Simulation summary

At the transition-state theory on RPBE with r2SCAN+rVV10's prefactor level, a single Cu adatom at a B step (with a triangular microfacet), with Zn in every second site of its edge, of Cu(111) (remark: the same calculation in r2SCAN+rVV10 missed its lab check on barriers; the added element's arrangement is assumed; the prefactor is assumed, and may be tenfold off; only a scale, as the barrier is under 3 kT) shows a Γex per path for step descent at 250 °C of 1.1e+11 s⁻¹ and a Γex per path for step descent at 400 °C of 2.1e+11 s⁻¹.